{"compound": "Al(Me-amd)I2 surface species on Al/Ni-terminated NiAl(110)", "system": "Me-amd: N,N'-dimethylacetamidinate", "method": "RPBE//rev-vdW-DF2", "remark": "the same calculation in rev-vdW-DF2 missed its lab check; some starts fell apart, so it may be short-lived", "surface binding energy of the adsorbate, Eb (negative if bound) [eV]": 0.22, "formation energy relative to Al(s), CH4(g), NH3(g), HI(g) and H2(g) [eV]": 2.44}
{"compound": "SiF4 adsorbed on a bare Cu2O(111) slab", "system": "undissociated, 0.81 molecules/nm²", "method": "ωB97M-V//r²SCAN+rVV10", "remark": "not checked against measurements; distant slab atoms move, so it may depend on the cell's size; the surface is metastable, as it has a lower form", "adsorption energy, negative when adsorption is favourable [eV]": -1.33}
{"compound": "GeH4 adsorbed on amorphous Al2O3 with 7.2 F per nm²", "system": "undissociated, 0.90 molecules/nm²", "method": "RPBE-D3//r²SCAN+rVV10", "remark": "not checked against measurements; one small patch, and a learned potential made the glass; the surface is metastable, as it has a lower form", "adsorption energy, negative when adsorption is favourable [eV]": -0.43}
{"compound": "benzotriazole adsorbed on α-cristobalite SiO2(101) with 2.4 OSiMe3 and 2.4 OH per nm²", "system": "undissociated, 0.61 molecules/nm²", "method": "RPBE-D3//r²SCAN+rVV10", "remark": "not checked against measurements; distant slab atoms move, so it may depend on the cell's size; one of several forms of this termination", "adsorption energy, negative when adsorption is favourable [eV]": -0.88}
{"compound": "SiMe3(OEt) adsorbed on diamond(100)-(2×1), with one H on each dimer atom", "system": "undissociated, 0.99 molecules/nm²", "method": "rev-vdW-DF2//r²SCAN+rVV10", "remark": "not checked against measurements", "adsorption energy, negative when adsorption is favourable [eV]": -0.43}
{"compound": "cyclo[CH2CH2CH2CHCH] adsorbed on Sc/Si-terminated ScSi(010) (axes c < a < b)", "method": "optB88-vdW//rev-vdW-DF2", "remark": "the same calculation in rev-vdW-DF2 missed its lab check; the program warned about an electronic state", "surface binding energy of the adsorbate, Eb (negative if bound) [eV]": -0.95, "ΔE_form (ref. CH4(g) and H2(g)) [eV]": 3.86}
{"compound": "HF adsorbed on Ru(0001), with a quarter layer of O in hcp hollows (2×2)", "system": "coverage 0.99 per nm², intact", "method": "RPA@PBEsol//r²SCAN+rVV10", "remark": "not checked against measurements", "adsorption energy, negative when adsorption is favourable [eV]": -0.28}
{"compound": "MoF6(ads) on Si-terminated t-MoSi2(112) (Mo precoverage = 19.4 nm⁻²)", "system": "A = 1.24 nm²", "method": "RPBE//rev-vdW-DF2", "remark": "the same calculation in rev-vdW-DF2 missed its lab check on clean surfaces; the surface itself rearranges; the layer rearranges into a lower form than its reference; an adsorbed state may be short-lived", "surface binding energy of the adsorbate, Eb (negative if bound) [eV]": -3.99}
{"compound": "adsorbed CHF3 on hydroxylated anatase-TiO2(001), 4.7 terminal OH/nm²", "system": "undissociated, 0.78 molecules/nm²", "method": "ωB97M-V//r²SCAN+rVV10", "remark": "not checked against measurements; the real surface's reconstruction is left out", "adsorption energy, negative when adsorption is favourable [eV]": -0.37}
{"compound": "CH3F on the Si(100)-(2×1):H surface, one H on every dimer atom", "system": "undissociated, 0.85 molecules/nm²", "method": "ωB97M-V//r²SCAN+rVV10", "remark": "not checked against measurements", "adsorption energy, negative when adsorption is favourable [eV]": -0.28}
{"compound": "hexafluoroacetylacetone (enol) adsorbed on Co(0001), with a full layer of H in fcc hollows", "system": "undissociated, 1.19 molecules/nm²", "method": "rev-vdW-DF2", "remark": "not checked against measurements", "adsorption energy, negative when adsorption is favourable [eV]": -0.53}
{"compound": "Hf(NMe2)4 adsorbed on amorphous Si3N4 with 4.3 NH2 and 4.3 NH per nm²", "system": "coverage 0.86 per nm², intact", "method": "ωB97M-V//r²SCAN+rVV10", "remark": "not checked against measurements; one small patch, and a learned potential made the glass; the surface is metastable, as it has a lower form; a bond of the surface opens", "adsorption energy, negative when adsorption is favourable [eV]": -1.74}
{"compound": "acetylacetone (enol) adsorbed on Ir(111), with a quarter layer of O in fcc hollows (2×2)", "system": "undissociated, 0.98 molecules/nm²", "method": "rev-vdW-DF2", "remark": "not checked against measurements; a bond of the surface opens", "adsorption energy, negative when adsorption is favourable [eV]": -1.34}
{"compound": "(3-aminopropyl)triethoxysilane adsorbed on Mo(110), with half a layer of O in threefold hollows (2×1)", "system": "undissociated, 0.55 molecules/nm²", "method": "vdW-DF2", "remark": "not checked against measurements", "adsorption energy, negative when adsorption is favourable [eV]": -1.73}
{"compound": "HBr adsorbed on the fluorinated m-HfO2(-111) surface with a surface F density of 18.3 nm⁻²", "system": "undissociated, 0.76 molecules/nm²", "method": "RPBE-D3//r²SCAN+rVV10", "remark": "not checked against measurements; the surface is metastable, as it has a lower form", "adsorption energy, negative when adsorption is favourable [eV]": -0.14}
{"compound": "HI adsorbed on the Si-terminated (112) surface of tetragonal WSi2", "method": "RPBE//rev-vdW-DF2", "remark": "the same calculation in rev-vdW-DF2 missed its lab check; some starts fell apart, so it may be short-lived", "surface binding energy of the adsorbate, Eb (negative if bound) [eV]": 0.03}
{"compound": "IrH(PF3)4 adsorbed on Si-terminated IrSi(011) (axes b < a < c)", "method": "RPBE//rev-vdW-DF2", "remark": "the same calculation in rev-vdW-DF2 missed its lab check", "surface binding energy of the adsorbate, Eb (negative if bound) [eV]": 0.70, "formation energy w.r.t. Ir(s) + HF(g) + PH3(g) + H2(g) [eV]": -5.08}
{"compound": "CF2/wz-ZnO(10-10) (clean)", "system": "undissociated, 0.75 molecules/nm²", "method": "RPBE-D3//r²SCAN+rVV10", "remark": "not checked against measurements; a bond of the surface opens", "adsorption energy, negative when adsorption is favourable [eV]": -2.10}
{"compound": "NH3 adsorbed on bare IrO2(110)", "system": "coverage 0.83 per nm², intact", "method": "rev-vdW-DF2", "remark": "the same calculation in r2SCAN+rVV10 missed its lab check; the thin slab distorts", "adsorption energy, negative when adsorption is favourable [eV]": -2.46}
{"compound": "CO adsorbed on Rh(111) precovered with 4.0 C per nm²", "system": "1.01 nm² cell", "method": "optB88-vdW//rev-vdW-DF2", "remark": "the same calculation in rev-vdW-DF2 missed its lab check on clean surfaces", "surface binding energy of the adsorbate, Eb (negative if bound) [eV]": -1.82, "ΔE_ads relative to the clean surface (positive = weaker adsorption) [eV]": 0.18}
{"compound": "H2 on 2×1-reconstructed Si0.5Ge0.5(100) with both atoms of each dimer capped by one H", "system": "undissociated, 0.82 molecules/nm²", "method": "ωB97M-V//r²SCAN+rVV10", "remark": "not checked against measurements; has an imaginary mode, so may not be a minimum; one random arrangement of the alloy", "adsorption energy, negative when adsorption is favourable [eV]": -0.09}
{"compound": "CH2CCH2 adsorbed on Si-terminated NiSi2(111)", "method": "r²SCAN+rVV10//rev-vdW-DF2", "remark": "the same calculation in rev-vdW-DF2 missed its lab check", "surface binding energy of the adsorbate, Eb (negative if bound) [eV]": -2.32, "ΔE_form (ref. CH4(g) and H2(g)) [eV]": 2.88}
{"compound": "CO(ads) on Mo3Si(110) with Si termination", "method": "rev-vdW-DF2", "remark": "this method missed its lab check", "surface binding energy of the adsorbate, Eb (negative if bound) [eV]": -1.69, "formation energy referenced to gas-phase CH4, H2O and H2 [eV]": 1.07}
{"compound": "Si2H6 adsorbed on a bare NiSi(010) slab, Pnma convention with the shortest lattice constant along b", "system": "undissociated, 0.89 molecules/nm²", "method": "rev-vdW-DF2", "remark": "not checked against measurements; the thin slab distorts; the surface is metastable, as it has a lower form; at best metastable, as a reacted form is lower in r2SCAN+rVV10", "adsorption energy, negative when adsorption is favourable [eV]": -1.57}
{"compound": "HCl* on Al-terminated θ-CuAl2(001) with 13.7 O* per nm² already present", "system": "A = 1.46 nm²", "method": "r²SCAN+rVV10//rev-vdW-DF2", "remark": "the same calculation in rev-vdW-DF2 missed its lab check on clean surfaces; the surface itself rearranges; the layer rearranges into a lower form than its reference; an adsorbed state may be short-lived; the layer has a lower arrangement that the search missed; may include a further rebuilding of the surface", "surface binding energy of the adsorbate, Eb (negative if bound) [eV]": -0.02}
{"compound": "pyridine molecule adsorbed on bare Ni(111)", "system": "undissociated, 1.20 molecules/nm²", "method": "r²SCAN+rVV10", "remark": "this method missed its lab check", "adsorption energy, negative when adsorption is favourable [eV]": -1.92}
{"compound": "HF/Ge(111):Cl, with each top-layer Ge bonded to a single Cl", "system": "undissociated, 0.80 molecules/nm²", "method": "rev-vdW-DF2//r²SCAN+rVV10", "remark": "not checked against measurements", "adsorption energy, negative when adsorption is favourable [eV]": -0.13}
{"compound": "SiFI3(ads) on TaSi2(10-12) with Si termination", "method": "r²SCAN+rVV10//rev-vdW-DF2", "remark": "the same calculation in rev-vdW-DF2 missed its lab check", "surface binding energy of the adsorbate, Eb (negative if bound) [eV]": -0.65, "E_form using HF, SiH4, HI and H2 gases as references [eV]": -3.97}
{"compound": "HCl adsorbed on Si-terminated CoSi2(111) precovered with 8.1 Cl per nm²", "system": "1.12 nm² cell", "method": "optB88-vdW//rev-vdW-DF2", "remark": "the same calculation in rev-vdW-DF2 missed its lab check on clean surfaces; the surface itself rearranges", "surface binding energy of the adsorbate, Eb (negative if bound) [eV]": -0.18, "ΔE_ads relative to the clean surface (positive = weaker adsorption) [eV]": 0.07}
{"compound": "chd adsorbed on Al-terminated RuAl(100) precovered with 9.3 Al per nm²", "system": "1.07 nm² cell, chd: 1,3-cyclohexadiene", "method": "optB88-vdW//rev-vdW-DF2", "remark": "the same calculation in rev-vdW-DF2 missed its lab check on clean surfaces", "surface binding energy of the adsorbate, Eb (negative if bound) [eV]": -1.45, "ΔE_ads relative to the clean surface (positive = weaker adsorption) [eV]": 0.37}
{"compound": "SiF4 adsorbed on TiN(111) terminated by a complete O layer on the sites of the next N layer", "system": "undissociated, 1.08 molecules/nm²", "method": "vdW-DF2", "remark": "not checked against measurements; an idealized termination", "adsorption energy, negative when adsorption is favourable [eV]": -0.27}
{"compound": "(CH3)2AlCl adsorbed on unterminated Nb(110)", "system": "undissociated, 0.81 molecules/nm²", "method": "r²SCAN+rVV10", "remark": "this method missed its lab check; counts from the monomer, though the vapour can be largely dimers; at best metastable, as a reacted form is lower in r2SCAN+rVV10", "adsorption energy, negative when adsorption is favourable [eV]": -2.24}